DFT-PBEsol run on tetragonal PbTiO3 (P4mm), point defect V_O⁰ (next to 1 Ti), 30-atom cell, from the pure elements finished: formation energy = 4.97 eV
SevenNet-l3i5+D3(BJ) (machine-learned potential) run on Se1 Te1 Zn2 (R3m), point defect V_Se⁰, 28-atom cell, from the pure elements finished: formation energy = 3.35 eV
DFT-PBE run on demicheleite-(I) (BiSI) (Pnma), point defect V_I⁰, 24-atom cell, from the pure elements (remark: doubtful: it includes the strain energy of another functional's geometry) finished: formation energy = 1.81 eV
DFT-PBE run on Bi1 Nb2 O10 Ta1 (Amm2), point defect Ta_Nb⁰ (site 2 of 2), 28-atom cell, from the pure elements finished: formation energy = -0.57 eV
DFT-PBE run on Al8 As1 P7 (R3m), point defect V_Al⁰ (site 5 of 8), 48-atom cell, from the pure elements finished: formation energy = 5.13 eV
DFT-PBE run on As1 Ga5 N2 P2 (R3m), point defect H_i⁰, 40-atom cell, from the pure elements (remark: doubtful: it includes the strain energy of another functional's geometry) finished: formation energy = 0.32 eV
MACE-MPA-0 (machine-learned potential) run on fcc Ni, point defect V_Ni⁰, 27-atom cell, from the pure elements finished: formation energy = 1.58 eV [measured: Ni (fcc, Fm-3m): vacancy formation energy = 1.6 eV (monovacancy, quenching)]
DFT-PBE run on CoNiSi4 (R-3m), neutral Si vacancy (4-fold site), 24-atom cell, from the pure elements (remark: doubtful: it includes the strain energy of another functional's geometry) finished: formation energy = 1.80 eV